| Compound | Symmetry | Case | Method | Remark | Result |
|---|---|---|---|---|---|
| OsSbTe | P21/c | ruthenium at the osmium position, substitution level 1/16 | optB88-vdW | doubtful: it includes the strain energy of another functional's geometry | substitution energy -0.74 eV |
| ordered LaP0.8As0.2 | Immm | - | SevenNet-l3i5 (machine-learned potential) | - | lowest zone-centre optic mode frequency (negative when imaginary) 64.79 cm^-1 |